Calculations on an F atom (in C4F5; bonded to C; F-C 1.36 Å; one of 4 alike) of reacted hexafluorobutadiene (split into C5H3F5 (with CH3 from the slab, with no bond to the surface) and F (on Si)) on amorphous SiO2 surface at a coverage of 4.1 Si-CH3 groups per nm² (θ = 0.69 nm⁻²) with r2SCAN ΔSCF on r2SCAN+rVV10 geometries (remark: its lab check passed, but had no case like this; one small patch, and a learned potential made the glass; other products may be lower) yield a core-level F 1s binding energy (from the vacuum level of the adsorbate-free surface, calibrated to one measured line) of 692.20 eV.
With HSE06 on r2SCAN geometries (VASP), we obtain for Si-site Hf at the (111) ISF in elemental silicon [Fd-3m, #227] (charge state 0) (remark: not checked against measurements; a lower structure may be missing) a segregation energy (on the site nearest the fault plane, negative if bound) of -0.321 eV and a segregation energy (on the lowest site near the fault, negative if bound) of -0.342 eV.
Calculations on gaseous BaCl2 (name: barium dichloride) with ωB97M-V//ωB97X-D3(BJ) yield a change in the cation's energy on relaxing from the neutral's geometry of -1.16 eV and a change in the anion's energy on relaxing from the neutral's geometry of -0.11 eV.
Calculations on the initial uptake of tetrakis(tert-butoxo)hafnium after the inhibitor aniline (100 Pa; a layer with a one-molecule gap in each cell wherever it stays) on clean Cu(111) vs. a-Si3N4 bearing 4.3 NH2/nm² and 4.3 NH/nm² (precursor partial pressure 10 Pa) with transition-state theory on rev-vdW-DF2//r2SCAN+rVV10 (no better than guessing on published processes) (remark: this method missed its lab check on sticking probabilities; first steps on ideal surfaces, not a film's selectivity; one patch of a glass that a learned potential made; the limits are for a further step that takes 1 s or no time; the slab has a lower form; this approach missed its lab check on selectivity; uptake on Cu(111) is rough) yield a lower limit of log10 of the uptake rate on Cu(111) over that on Si3N4 (250 °C) of -3.2, a lower limit of log10 of the uptake rate on Cu(111) over that on Si3N4 (350 °C) of -4.1, a upper limit of log10 of the uptake rate on Cu(111) over that on Si3N4 (250 °C) of -0.3 and a upper limit of log10 of the uptake rate on Cu(111) over that on Si3N4 (350 °C) of 0.2.
Calculations on the reaction MoO(OH)* + H* → MoO* + H2O* on Mo/Si-terminated tetragonal MoSi2(110) with rev-vdW-DF2 (remark: this method puts whole depositions too far uphill) yield a reaction energy (each species adsorbed separately) of 1.56 eV.
With PBEsol on r2SCAN geometries, we obtain for F on N's site (in the electrode's outer plane; nearest its centre are F at 0.0 Å, Ti at 2.2 Å and Ti at 2.2 Å) in a stack of amorphous HfO2 film with TiN(001) top and bottom electrodes and 5.2 × 10¹⁴ cm⁻² of extra oxygen (remark: atoms' shifts narrowly missed their lab check; one small model of the interface; the stack has a lower, rebuilt form; includes a wider rearrangement of the stack; atoms move off their sites) an initial-state Hf 4f binding-energy shift caused by the defect (one atom 3.0 Å from the defect's centre) of 0.10 eV and an initial-state O 1s binding-energy shift caused by the defect (one atom 3.1 Å from the defect's centre) of 0.25 eV.
With B3LYP-D4/C-PCM with no outer waters, we obtain for aqueous [Zn(C3H4N2)2(H2O)4]²⁺ (octahedral, singlet, ligand bound by 2 ring N, protonated at ring N ×2; ligand, in any protonation state: pyrazole) a O-H bond length of the most positive H of 0.971 Å, a zero-point energy of 639.8 kJ/mol and a coordination number of Zn of 6.
Calculations on tetragonal (P42/nmc) Hf0.5Zr0.5O2 with Gd on 6.25% of the cation sites and compensating vacancies on 1.56% of the O sites (clamped to the polar phase's (001) plane at 0% biaxial strain, in its own lowest orientation, one quasi-random Hf15Zr15Gd2O63 cell) with r2SCAN+rVV10 (remark: not checked against measurements; the tetragonal cell is distorted, and is tetragonal only on average) yield a mean optical permittivity of 4.83.
With PBE0-D3(BJ), we obtain for gaseous RhCl(cod) (cod: 1,5-cyclooctadiene) a Rh-Cl distance (centre to ligand) of 2.269 Å, a shortest Rh-C distance (centre to ligand) of 2.048 Å, a longest Rh-C distance (centre to ligand) of 2.118 Å, an intrinsic atomic orbital charge on the central Rh of 0.58 e and a Bader charge on the central Rh of 0.53 e.
With r2SCAN on PBEsol geometries, we obtain for anti-site disordering in IrAl [Pm-3m, #221] (S_LRO = 0.51, versus 1 for the ordered crystal and 0 for random site occupancy) (remark: the lattice partly rebuilt itself on relaxing; a cell changed shape, which a film might not allow; not fully relaxed) a rough share of the projected density of states at the Fermi level (on Ir) of 96 % and a rough share of the projected density of states at the Fermi level (on Al) of 4 %.
With rev-vdW-DF2, we obtain for the reaction Ta(N(CH3)2)2(NH2)* → Ta(HN(CH3)2)(N(CH3)2)(NH)* on N-terminated ε-TaN(10-11) (remark: this method puts whole depositions too far uphill) a reaction energy (each species adsorbed separately) of -0.17 eV.
Calculations on an O atom (bonded to 2 In, 1 Ga and 1 Zn; 2.65 Å from the defect) at interstitial H (charge -1; as H on metal; nearest metals Ga at 1.6 Å, Ga at 2.0 Å, Zn at 2.6 Å, Zn at 3.1 Å and In at 3.3 Å) in amorphous In-Ga-Zn oxide (In:Ga:Zn = 2:1:3) with LAK on r2SCAN geometries (remark: such values missed their lab check; a learned potential made the glass; usually not the lowest form at this charge) yield a quadrupole coupling C_Q of ¹⁷O of 2.07 MHz.